At the r2SCAN meta-GGA level, W6Mn23 (space group P1) shows a ρ of 9.96 g cm⁻³, a signed distance to the hull of all other phases (positive above) of 134 meV/atom, a cohesion energy of 4.08 eV per atom and a N(E_F) of 0.80 per eV per atom.
At the r2SCAN meta-GGA level, CaMgGe2 (space group C2/m, #12) shows a ρ of 3.89 g cm⁻³, a signed distance to the hull of all other phases (positive above) of 53 meV/atom, a cohesion energy of 3.37 eV per atom and a N(E_F) of 0.22 per eV per atom.
At the r²SCAN+U level, NiAs2O6 (space group P4_2/mnm, #136) shows a ρ of 5.99 g cm⁻³ and a signed distance to the hull of all other phases (positive above) of 79 meV/atom.
According to r²SCAN+rVV10, CoAu2Te5 (space group P2/m, #10) has a ρ of 9.24 g cm⁻³, a signed distance to the hull of all other phases (positive above) of 82 meV/atom, a cohesion energy of 3.18 eV per atom and a N(E_F) of 0.45 per eV per atom.
At the r2SCAN meta-GGA level, Ti4Fe3Cu (space group Im-3m) shows a ρ of 6.40 g cm⁻³, a signed distance to the hull of all other phases (positive above) of 41 meV/atom, a cohesion energy of 4.74 eV per atom and a N(E_F) of 0.78 per eV per atom.
At the r²SCAN+rVV10 level, Ni3InP5 (space group Pm, #6) shows a ρ of 5.67 g cm⁻³, a signed distance to the hull of all other phases (positive above) of 74 meV/atom, a cohesion energy of 4.28 eV per atom and a N(E_F) of 0.24 per eV per atom.
At the r²SCAN+rVV10 level, InSiPS2 (space group C2221) shows a ρ of 3.48 g cm⁻³, a signed distance to the hull of all other phases (positive above) of 65 meV/atom and a cohesion energy of 3.96 eV per atom.
According to r²SCAN+rVV10, ScP3N6 (space group Pca21) (no spin) has a ρ of 3.17 g cm⁻³ and a cohesion energy of 5.35 eV per atom.
At the r2SCAN meta-GGA level, HfMo4C5 (space group R-3m, #166) shows a ρ of 9.71 g cm⁻³, a signed distance to the hull of all other phases (positive above) of 42 meV/atom, a cohesion energy of 7.00 eV per atom and a N(E_F) of 0.20 per eV per atom.
According to r²SCAN+rVV10, Mn2GeSe5 (space group P21/m) has a ρ of 5.47 g cm⁻³, a signed distance to the hull of all other phases (positive above) of 49 meV/atom, a cohesion energy of 3.61 eV per atom and a N(E_F) of 0.31 per eV per atom.
At the r²SCAN+rVV10 level, RhAs4 (space group C2/m, #12) shows a ρ of 6.51 g cm⁻³, a signed distance to the hull of all other phases (positive above) of 44 meV/atom, a cohesion energy of 3.97 eV per atom and a N(E_F) of 0.01 per eV per atom.
At the GGA-PBEsol level, TiCoPd2 (space group P4/mmm, #123) shows a ρ of 9.89 g cm⁻³, a signed distance to the hull of all other phases (positive above) of 73 meV/atom and a N(E_F) of 0.60 per eV per atom.
According to r²SCAN+rVV10, Zn3Sn3P4 (space group P-4m2, #115) has a ρ of 5.12 g cm⁻³, a signed distance to the hull of all other phases (positive above) of 44 meV/atom, a cohesion energy of 3.14 eV per atom and a N(E_F) of 0.09 per eV per atom.
At the r²SCAN+rVV10 level, In2SnO4 (space group P2_1/c, #14) shows a ρ of 6.76 g cm⁻³, a signed distance to the hull of all other phases (positive above) of 57 meV/atom and a cohesion energy of 4.60 eV per atom.
According to r2SCAN meta-GGA, Hf3Au8In13 (space group R3m, #160) has a ρ of 10.84 g cm⁻³, a signed distance to the hull of all other phases (positive above) of 22 meV/atom, a cohesion energy of 3.60 eV per atom and a N(E_F) of 0.27 per eV per atom.
According to r2SCAN meta-GGA, Bi2O3 (space group Fd-3m, #227) has a ρ of 8.53 g cm⁻³, a signed distance to the hull of all other phases (positive above) of 39 meV/atom and a cohesion energy of 3.83 eV per atom. When Bi2O3 (P21/c) is measured, the cohesive energy is 1735.6 kJ/mol (298 K, enthalpy of atomisation at 298.15 K). When Bi2O3 (α, P21/c) is measured, the density is 9.4 g/cm³ (X-ray density).